Task: estimate the r²SCAN result for rhombohedral WMo$_{2}$Si$_{2}$C$_{5}$ (space group R3m).
Answer: formation energy per atom 0.3 eV/atom

Task: estimate the mBEEF result for rhombohedral Pt$_{3}$Te$_{2}$ (space group R32).
Answer: formation energy per atom -0.4 eV/atom

Q: What does r²SCAN give for orthorhombic Ag$_{2}$ZnF$_{4}$ (space group Aem2) (remark: doubtful: it includes the strain energy of another functional's geometry)?
A: The formation energy per atom is -1.6 eV/atom.

Q: What does HSE06+D3(BJ) give for monoclinic C$_{2}$H$_{4}$P$_{4}$ (space group Cc) (remark: doubtful: it includes the strain energy of another functional's geometry)?
A: The formation energy per atom is 0.2 eV/atom.